Simulation summary

optB88-vdW run on monoclinic NbTaAsP [Pc, No. 7], (010) slab, thickness t = 14.5 Å finished: work function = 4.42 eV
DFT-r2SCAN run on monoclinic Hf2Si3C5 [Cm, No. 8], vanadium at the Hf position (site 1 of 2), 1-in-6 replacement finished: lattice constant a = 5.602 Å, lattice constant b = 3.234 Å, lattice constant c = 13.62 Å, mean distance from the doped site to its 4 nearest neighbours = 1.965 Å, change in volume per atom = -2.447 %
DFT-PBEsol run on tetragonal Zr-Au compound Zr2Au [I4/mmm, No. 139], (101) slab, thickness t = 9.4 Å finished: work function = 3.31 eV
DFT-PBEsol run on tetragonal Ru-Fe-Ni compound RuFe2Ni3 [P4/mmm, No. 123], (110) slab, thickness t = 3.5 Å finished: density of states within about 0.2 eV of the Fermi level = 1.286 states/eV per atom, spin polarisation near the Fermi level = -38.31 %, largest spin moment on one atom = 2.892 μB